formula, symmetry, functional, result
SrNiSi2O6, C2/c, r2SCAN+U, bulk modulus 128 GPa
NaInGe, F-43m, DFT (r2SCAN), mean Bader charge (Na) 0.81 e; mean Bader charge (In) 0.20 e; mean Bader charge (Ge) -1.01 e
Sc2Mg3In, Fmmm, DFT (r2SCAN), elastic constant (C11) 102 GPa; elastic constant (C12) 24.7 GPa; elastic constant (C13) 25.4 GPa; elastic constant (C22) 112 GPa; elastic constant (C23) 28.1 GPa; elastic constant (C33) 116 GPa
Cs2TlWCl6, Fm-3m, r2SCAN+U+rVV10, electron density of states mass 5.5 m_e; effective density of conduction states at 300 K 3.2e+20 per cm³; distance to the next conduction band of its spin 0.00 eV; hole mass 10 m_e; hole density of states mass 13 m_e; effective density of valence states at 300 K 1.2e+21 per cm³
Mg3Zn8In, P3m1, DFT (r2SCAN), resistivity times mean free path along worst axis 13.8 ×10⁻¹⁶ Ω m²
NH4VO(PO4)·H2O, P2_1, r2SCAN+U+rVV10, mean spins with what they induce (V) 1 μB
RbBaNbS4, P21/m, r2SCAN+rVV10, mean Bader basin volume (Rb) 28.7 Å³; mean Bader basin volume (Ba) 27.1 Å³; mean Bader basin volume (Nb) 14.1 Å³; mean Bader basin volume (S) 36.0 Å³
Cs3TeO4Cl, P-43m, r2SCAN+rVV10, "electrons per atom (filled shells, Cs 5p) 6.0; band centre from the valence band top (filled shells, Cs 5p) -5.98 eV; electrons per atom (filled shells, Te 5s) 0.7; band centre from the valence band top (filled shells, Te 5s) -7.58 eV; electrons per atom (filled shells, Te 5p) 1.4; band centre from the valence band top (filled shells, Te 5p) -3.34 eV"
Sr3Rh4Bi4, I-43m, r2SCAN+rVV10, elastic constant (C11) 104 GPa; elastic constant (C12) 68.6 GPa; elastic constant (C44) 26.8 GPa
La6BiAs5, C2/m, r2SCAN+rVV10, plasma frequency 0.59 eV; rms Fermi velocity 3.18 ×10⁵ m/s; resistivity times mean free path 486 ×10⁻¹⁶ Ω m²; lowest plasma frequency 0.58 eV; highest plasma frequency 0.60 eV; resistivity times mean free path along best axis 480 ×10⁻¹⁶ Ω m²
BaPd2Bi2, I4/mmm, r2SCAN+rVV10, permittivity at 633 nm (ε1) -1.8; permittivity at 633 nm (ε2) 13
C8H14O4, P2_1/c, r2SCAN+rVV10, "electrons per atom (filled shells, C 2p) 2.8; band centre from the valence band top (filled shells, C 2p) -4.23 eV; electrons per atom (filled shells, H 1s) 0.8; band centre from the valence band top (filled shells, H 1s) -4.63 eV; electrons per atom (filled shells, O 2p) 4.5; band centre from the valence band top (filled shells, O 2p) -3.55 eV"
Y2MgAg2, P4/mbm, DFT (r2SCAN), permittivity at 633 nm (ε1) -5.8; permittivity at 633 nm (ε2) 13
Sr2Rh4GeSb3, P-4m2, DFT (r2SCAN), mean Bader charge (Sr) 1.41 e; mean Bader charge (Rh) -0.75 e; mean Bader charge (Ge) 0.03 e; mean Bader charge (Sb) 0.06 e
Zr2Sb, Pnma, DFT (r2SCAN), absorption of a small sphere in water (400 to 700 nm) 15 μm²/μm³; absorption of a small sphere in water (700 to 1350 nm) 5.5 μm²/μm³
Ca2Pt4Zn3Ge, P-4m2, DFT (r2SCAN), computed band gap with spin-orbit coupling 0.00 eV
FeCo2Zn, P4/mmm, DFT (r2SCAN), reflectance (450 nm) 60 %; reflectance (550 nm) 58 %; reflectance (633 nm) 62 %; reflectance (650 nm) 63 %
Mg6MnCrO8, P4/mmm, r2SCAN+U, site moments (Mn) 4.20 μB; site moments (Cr) 3.19 μB
TaNiIrZn, F-43m, DFT (r2SCAN), "sizes of spin moments (with spin-orbit coupling, Ni) 0.67 μB"
FrGdTe2, R-3m, r2SCAN+rVV10, field gradient Vzz (Fr) -27.5 ×10²¹ V/m²; field gradient's asymmetry (Fr) 0.00; field gradient Vzz (Gd) 1.23 ×10²¹ V/m²; field gradient's asymmetry (Gd) 0.05; quadrupole coupling size (Gd) 37.7 MHz; highest NQR line (Gd) 18.9 MHz
K2TlTeS, P2_1/m, r2SCAN+rVV10, volume 33 Å³ per atom
CaN2F2, C2/m, r2SCAN+rVV10, nearest neighbours (N–N) 1.09 Å; nearest neighbours (Ca–F) 2.27 Å
LaScAg, P4/nmm, DFT (r2SCAN), nearest neighbours (Sc–Ag) 2.82 Å; nearest neighbours (La–Ag) 2.95 Å
Zr2CrNi9, P4/mmm, DFT (r2SCAN), mean Bader charge (Zr) 1.57 e; mean Bader charge (Cr) 0.84 e; mean Bader charge (Ni) -0.44 e